We ran DFT (r2SCAN) on BaTi$_4$O$_9$ (Pmmn) and found that its minimal coincident interface area (MCIA) with 4H-SiC(0001) at 2% tolerance is 246 Å² and its ε$_{misfit}$ on 4H-SiC(0001) (best simple lattice match) is 18.7 %.
When CsY$_2$F$_7$ (Cmmm) is calculated with DFT (r2SCAN), the minimal coincident interface area (MCIA) with 4H-SiC(0001) at 2% tolerance is 98 Å² and the ε$_{misfit}$ on 4H-SiC(0001) (best simple lattice match) is 12.0 %.
When YAlTe3 (Pnma) is calculated with DFT (r2SCAN), the minimal coincident interface area (MCIA) with 4H-SiC(0001) at 2% tolerance is 148 Å² and the ε$_{misfit}$ on 4H-SiC(0001) (best simple lattice match) is 24.2 %.
We ran DFT (r2SCAN) on ScAlO$_3$ perovskite (Pnma) and found that its minimal coincident interface area (MCIA) with 4H-SiC(0001) at 2% tolerance is 172 Å² and its ε$_{misfit}$ on 4H-SiC(0001) (best simple lattice match) is 14.6 %.
When ordered ZnSnAs$_{0.5}$P$_{1.5}$ (C2) is calculated with DFT (r2SCAN), the minimal coincident interface area (MCIA) with 4H-SiC(0001) at 2% tolerance is 115 Å² and the ε$_{misfit}$ on 4H-SiC(0001) (best simple lattice match) is 7.8 %.